DFT results

Compound  Space group  Functional  Calculated bandgap [eV]
ScHfIr8  P4/m, No. 83  r2SCAN  0.0